DFT results

When the reaction Ru(EtCp)* + H2 → RuH* + EtCpH on methylated amorphous SiO2 (a model of SiOCH), with 2.8 Si-CH3 and 1.4 OH per nm², carrying the product of O-H* + Ru(EtCp)(dmpd) → O-Ru(EtCp)* + Hdmpd (lateral cell area 1.45 nm², under 10 Pa of gas) is calculated with transition-state theory on r²SCAN+rVV10 (remark: not checked against measurements; a structure isn't fully relaxed; from a constrained structure, not a true saddle; one patch of a glass that a learned potential made; the precursor's own reaction is doubtful; the slab may have a lower form; with estimated vibrations), the log10 of net reaction events per site per second at 150 °C, disregarding competing reactions is -35.7, the log10 of net reaction events per site per second at 250 °C, disregarding competing reactions is -27.4, the log10 of net reaction events per site per second at 350 °C, disregarding competing reactions is -21.8 and the log10 of net reaction events per site per second at 450 °C, disregarding competing reactions is -17.8.
When one Ti-for-Al substitution 2.3 Å deep in θ-CuAl₂(001) with Al termination is calculated with r²SCAN+rVV10 on rescaled rev-vdW-DF2 geometries (remark: the same calculation in rev-vdW-DF2 missed its lab check on pure metals), the E_sub (Ti replacing Al, solid Ti and Al as references) is -0.33 eV and the energy change on moving the impurity to this site from an equivalent site 4.7 Å below the surface is 0.09 eV.
We ran RPBE on Ti adatom at a close-packed Cu(100) step (remark: the same calculation in r2SCAN+rVV10 missed its lab check on metal adatoms) and found that its E_ad at the lower side of the step edge (isolated-atom reference, negative = stable) is -3.686 eV.
When the etch step (*Si)Si(OH)3 + H2O(g) + H2O(g) → *SiH + H2O(g) + Si(OH)4(g) (H2O breaking the last Si-Si back bond, with a second H2O as the proton's relay; once the site has reacted with 2 H2O) on Si(111), with one H on each top Si atom (1.15 nm² cell) is calculated with rev-vdW-DF2//r²SCAN+rVV10 (remark: r2SCAN+rVV10 missed its lab check on barriers; may include the relief of strain in an etched pit), the E_a,rev (from an intermediate) is 2.23 eV.